formula; system; theory; remark; Bader charge of Hf (ground state) [e]; Bader charge of Hf (with the core hole, counting its charge) [e]
a-HfO2 (6.7 OH/nm²); "surface Hf atom (bonded to 7 O, and to O of the adsorbate; 3.3 Å below the adsorbate-free surface's top heavy atom) beside reacted MeSO3H (split into CH3O3S (on Hf) and H (on O)), adsorbate coverage of 0.84 per nm²"; r2SCAN on r2SCAN+rVV10 geometries; "one small patch, and a learned potential made the glass; other products may be lower"; 2.66; 2.80